First-principles data

baddeleyite-type HfO₂, Se_O defect, charge +3, spin 1/2, on the O site with 3 Hf at a mean 2.08 Å, about C1 symmetry, nucleus: O with 4 Hf at 2.15 to 2.32 Å, 2.94 Å from the atom with the most spin by HSE (remark: this charge is never the stable one) -> atomic p spin population ρp (PAW sphere) 0.011 electrons
alpha-Al₂O₃ (R3̄c), N_O-Si_Al pair, charge -1, spin 1/2, about C1 symmetry, nucleus: O with 3 Al at 1.79 to 1.91 Å, 2.37 Å from the atom with the most spin by HSE (remark: this charge is never the stable one) -> atomic p spin population ρp (PAW sphere) 0.043 electrons